According to ωB97M-V/SMD//B3LYP-D4 with no outer waters, the aqueous [Ga(C3H2O4)3]³⁻ ion (octahedral, singlet, ligand bound by 6 carboxyl O; ligand, in any protonation state: malonate) has a Ga–O(carboxyl) Wiberg bond index of 0.42.